| compound | space group | case | method | density of states within about 0.4 eV of the Fermi level [states/eV per atom] |
|---|---|---|---|---|
| Li3Ag | Fm-3m | neutral Ag vacancy, 32-atom cell | PBEsol | 0.369 |